ordered Mg0.375Zn0.625O (Imm2, orthorhombic), -0.75% biaxial strain in the (010) plane / DFT-LDA / conduction-band effective mass 0.23 m_0
BaPbTi2O6 (Amm2) / r2SCAN meta-GGA / conduction-band effective mass 0.80 m_0
Zn5SSe2Te2 (Imm2), -2.4% uniaxial strain along [100], other dimensions held / GGA-PBEsol / conduction-band effective mass 0.10 m_0
Cd5S3Se2 (R3m) / r2SCAN meta-GGA / conduction-band effective mass 0.13 m_0
BeCd3S2Se2 (P3m1, trigonal), +1% biaxial strain in the (11-20) plane / GGA-PBE / conduction-band effective mass 0.13 m_0
arsenopyrite (FeAsS), +2.25% shear strain between [100] and [010] / WC (remark: doubtful) / conduction-band effective mass 2.93 m_0
gallium aluminum nitride Ga2AlN3 (P3m1, trigonal), -0.75% biaxial strain in the (0001) plane / GGA-PBEsol / conduction-band effective mass 0.23 m_0
AgLaNCl (R3m, rhombohedral) / GGA-PBE / conduction-band effective mass 0.36 m_0
ordered W0.75Mo0.25Se2 (Pmm2, orthorhombic), +3% uniaxial strain along [010] / PBE+D3(BJ) (remark: doubtful) / conduction-band effective mass 0.75 m_0
La2Zr2O7 pyrochlore, -0.8% uniaxial strain along [001] / DFT-LDA / conduction-band effective mass 0.87 m_0
strontium lead titanium oxide SrPbTi2O6 (P4/mmm, tetragonal), +2.4% biaxial strain in the (001) plane, other dimensions held / RPBE (remark: doubtful) / conduction-band effective mass 0.69 m_0
SbF3 (Fm-3m) / GGA-PBEsol / conduction-band effective mass 0.50 m_0
SrPb2Zr2Nb2O12 (R-3m, rhombohedral), on the lattice of Ba2SrZr2Nb2O12 / GGA-PBEsol / conduction-band effective mass 0.54 m_0
scandium niobium oxide ScNbO4 (Cmmm, orthorhombic), +3.6% shear strain between [100] and [001] / SCAN / conduction-band effective mass 0.87 m_0
cesium copper iodide CsCu2I3 (Cmcm, orthorhombic) / GGA-PBEsol / conduction-band effective mass 0.25 m_0
ordered Hf0.25Ti0.75O2 (C2/m, monoclinic) / GGA-PBEsol (remark: doubtful) / conduction-band effective mass 0.91 m_0